Computed values

[r²SCAN] strontium silver gallium sulfide (SrAg2GaS4), thin (100)-oriented layer, about 10 Å thick (on the ordered crystal's own axes), with Te for the outermost S: work function Φ = 5.92 eV
[r²SCAN] Ca-Au-Al compound CaAu2Al (No. 62), (100) surface plane, 7.5 Å film: work function Φ = 4.18 eV
[r²SCAN] Mg-Ag-Zn compound MgAg3Zn3, thin (0001)-oriented layer, about 9 Å thick (on the ordered crystal's own axes), with Cu for the outermost Ag: work function Φ = 4.42 eV
[GAM] In2BSb3(100) (No. 119), 8.5 Å film: work function Φ = 4.10 eV
[HSE06] Mg-Sc-Cu compound Mg2Sc2Cu (No. 139), (110) surface plane, 4.6 Å film: work function Φ = 3.31 eV
[TASK] calcium magnesium phosphide (CaMgP) (No. 139), (100) surface plane, 6.1 Å film: work function Φ = 2.87 eV
[TASK] LiO3 (lithium ozonide) (No. 44), (010) surface plane, 7.5 Å film: work function Φ = 6.35 eV
[HSE06] Mg-In compound Mg8In3 (No. 12), (110) surface plane, 8.1 Å film: work function Φ = 3.41 eV
[HSE12s] MoPd2Au2 (P-3m1), (10-10) surface, 7.2 Å film: work function Φ = 4.83 eV
[GGA-PBEsol] epsilon-ditungsten carbide(11-20), 7.8 Å film: work function Φ = 3.98 eV; vs lab value: W2C (phase not stated): work function = 4.58 eV (Richardson value, A = 190 A/cm2K2, thermionic emission)
[GGA-PBEsol] Ti4SiBi2(101) (No. 140), 6.6 Å film: work function Φ = 3.82 eV
[GGA-PBEsol] iron cobalt germanide (FeCo3Ge) (No. 63), (001) surface plane, 7.9 Å film: work function Φ = 4.87 eV
[HSE06] Ti-Au-Zn compound TiAu2Zn2 (No. 63), (001) surface plane, 8.6 Å film: work function Φ = 4.43 eV
[mBEEF] Te (tellurium) (No. 221), (001) surface plane, 16.2 Å film: work function Φ = 4.93 eV; vs lab value: Te (P3121): work function = 4.8 eV (photoelectric)
[r2SCAN+D3(BJ)] calcium yttrium oxide (CaY2O2) (No. 139), (100) surface plane, 5.8 Å film: work function Φ = 2.48 eV
[r2SCAN+SOC] tantalum telluride (Ta5Te2), antimony dopant on a tantalum site (next to 13 Ta and 1 Te) in a sheet, 1 in 20 (remark: doubtful): work function Φ = 4.05 eV